DFT results

## rhombohedral antimony (R-3m)
revPBE+D3(BJ) results
remark: doubtful
N(E) within ~0.4 eV of EF: 0.210 states/eV per atom

## rocksalt tantalum carbide (Fm-3m)
r2SCAN results
N(E) within ~0.4 eV of EF: 0.289 states/eV per atom

## ZrHfCN (R3m), neutral N vacancy (V_N), calculated in a cell of 28 atoms
optB88-vdW results
N(E) within ~0.4 eV of EF: 0.235 states/eV per atom

## Nb3TaO8 (Cmmm)
PBEsol results
N(E) within ~0.4 eV of EF: 0.466 states/eV per atom

## Ti3Co3SiGe2 (P-6)
r2SCAN results
N(E) within ~0.4 eV of EF: 0.668 states/eV per atom

## Sn2TaSe6 (P-3m1), Sc at the Sn position (Sc_Sn), on 1 of 8 sublattice sites
rev-vdW-DF2 results
N(E) within ~0.4 eV of EF: 0.328 states/eV per atom

## Zr2TiPtSi4 (Pm)
WC results
N(E) within ~0.4 eV of EF: 0.549 states/eV per atom

## Sn4S5Te3 (Cm), neutral Te antisite on the Sn site (Te_Sn) (site 1 of 3), calculated in a cell of 24 atoms
r2SCAN results
N(E) within ~0.4 eV of EF: 0.168 states/eV per atom

## PbAl5Ba5 (P-6m2)
PBE results
N(E) within ~0.4 eV of EF: 0.478 states/eV per atom

## ThSbTe (P4/nmm), La substituting for Th, 1 in 8
AM05 results
N(E) within ~0.4 eV of EF: 0.467 states/eV per atom

## Hf2ZrTiSi4 (Pm), under +4.5% of biaxial strain in the (001) plane (on the ordered crystal's own axes)
WC results
N(E) within ~0.4 eV of EF: 0.337 states/eV per atom

## B1 zirconium nitride, neutral Zr vacancy (V_Zr), calculated in a cell of 54 atoms
LDA results
N(E) within ~0.4 eV of EF: 0.279 states/eV per atom

## AlSrGe (P-6m2), neutral Sr vacancy (V_Sr), calculated in a cell of 24 atoms
PBEsol results
N(E) within ~0.4 eV of EF: 0.269 states/eV per atom

## W3NbTa2 (Pm)
LDA results
N(E) within ~0.4 eV of EF: 0.622 states/eV per atom
mixing enthalpy with respect to Amm2 NbW and Amm2 TaW: -9.419 meV/atom

## RuCuAl4 (P4/mmm), neutral Ru-on-Al antisite, 24-atom cell
TPSS results
N(E) within ~0.4 eV of EF: 0.402 states/eV per atom

## SnGeSi4 (Cm), In at the Si position (In_Si) (site 3 of 8), on 1 of 24 sublattice sites
SCAN results
remark: doubtful
N(E) within ~0.4 eV of EF: 0.100 states/eV per atom

## Hf5C2N3 (C2/m), S at the C position (S_C), on 1 of 6 sublattice sites
rev-vdW-DF2 results
N(E) within ~0.4 eV of EF: 0.258 states/eV per atom

## MoTaN2 (P-3m1), neutral native N interstitial (N_i), calculated in a cell of 36 atoms
LDA results
N(E) within ~0.4 eV of EF: 0.349 states/eV per atom

## TiHf2CN2 (P3m1), P at the C position (P_C), on 1 of 4 sublattice sites
PBEsol results
N(E) within ~0.4 eV of EF: 0.293 states/eV per atom

## CrWB8 (C2/m)
LDA results
N(E) within ~0.4 eV of EF: 0.135 states/eV per atom

## InZr3N4 (Pm-3m)
PBE results
remark: doubtful
N(E) within ~0.4 eV of EF: 0.321 states/eV per atom

## SnGe3 (Fmm2), neutral Sn vacancy (V_Sn), calculated in a cell of 32 atoms
PBE results
N(E) within ~0.4 eV of EF: 0.233 states/eV per atom

## MgLi2 (Cmcm), Pb at the Mg position (Pb_Mg), on 1 of 12 sublattice sites
PBEsol results
N(E) within ~0.4 eV of EF: 0.451 states/eV per atom

## B2 CoAl (Pm-3m), Mo substituting for Al, 1 in 16
PBEsol results
N(E) within ~0.4 eV of EF: 0.644 states/eV per atom
spin polarisation near the Fermi level: 13.33 %
highest spin moment of any atom: 0.193 Bohr magnetons

## In2NAs (R3m), at a (0001) biaxial strain of -2%, indices referred to the ordered structure's axes
PBE+D3(BJ) results
N(E) within ~0.4 eV of EF: 0.211 states/eV per atom

## Sn3PtP2 (P1)
PBEsol results
N(E) within ~0.4 eV of EF: 0.181 states/eV per atom

## Ti3Hf3C2N4 (Cm), neutral C vacancy (V_C) (next to 4 Hf and 2 Ti), calculated in a cell of 36 atoms
PBEsol results
N(E) within ~0.4 eV of EF: 0.329 states/eV per atom

## MoVS2Se2 (P-6m2)
optB88-vdW results
N(E) within ~0.4 eV of EF: 0.247 states/eV per atom
spin polarisation near the Fermi level: -13.47 %
highest spin moment of any atom: 0.888 Bohr magnetons

## CsCl-type ZnMn, Cd at the Zn position (Cd_Zn), on 1 of 16 sublattice sites
PBE results
N(E) within ~0.4 eV of EF: 0.605 states/eV per atom
total magnetic moment per cell: 0.000 Bohr magnetons
highest spin moment of any atom: 3.360 Bohr magnetons

## CoNiGeSi3 (R3m), Mn substituting for Ni, 1 in 4
r2SCAN results
N(E) within ~0.4 eV of EF: 0.304 states/eV per atom
spin polarisation near the Fermi level: -14.44 %
total magnetic moment per cell: 1.868 Bohr magnetons
highest spin moment of any atom: 1.747 Bohr magnetons

## ZrMoSe2Te2 (Pm), neutral Mo vacancy, 24-atom cell
LDA results
N(E) within ~0.4 eV of EF: 0.594 states/eV per atom

## 1T-PtSeS
vdW-DF2 results
N(E) within ~0.4 eV of EF: 0.173 states/eV per atom